Compound	Symmetry	System	Theory	Remark	Magnetic moment per atom [Bohr magnetons per atom]	experiment
Fe-Co compound FeCo₃	Cmmm	uniaxial strain ε = +0.75% along [001]	GGA-PBE	-	1.84	-
BaCrO₃ (barium chromium oxide)	Pm-3m	at the lattice parameters of BaMoO₃	GGA-PBEsol	-	0.40	-
Co-Pt-Cu compound CoPtCu	I4mm	at the lattice parameters of CoNiCu	LAK	-	0.71	-
VSeTe	-	two-dimensional crystal, +0.75% in-plane uniaxial strain perpendicular to the shortest lattice vector	GGA-PBE	-	0.31	-
Co₂Pd₄Ge₂Si	Pm	-	GGA-PBE	-	0.19	-
GdN (gadolinium nitride)	Fm-3m	under biaxial strain of +0.5% in the (110) plane	r2SCAN+D3(BJ)	-	3.50	unstrained GdN (Fm-3m): saturation moment per atom 3.5 μB
BaYCuCoO₅	P4mm	+3% uniaxial deformation along [100], cell otherwise fixed	GGA-PBEsol	doubtful: a control may not isolate what it is meant to, or may not be quite as described	0.04	-
CoAgCu2	P4/mmm	at 2.5 GPa	GGA-PBE	-	0.41	-